hybrid DFT (HSE06) run on wurtzite GaN (P63mc), F on N's site next to Fe on Ga's site, charge +2, spin 5/2, about Cs symmetry, nucleus: Ga with 4 N at 1.93 to 1.97 Å, 3.1 Å from the atom with the most spin, mean of 2 alike finished: e²qQ/h for ⁶⁹Ga = 10.6 MHz, EFG asymmetry parameter η = 0.49, local spin population from Voronoi analysis = 0.009 electrons, atomic s spin population ρs (PAW sphere) = 0.001 electrons, integrated p spin density inside the atomic PAW sphere = 0.005 electrons, Nd↑ − Nd↓ in the atom's PAW sphere = 0.004 electrons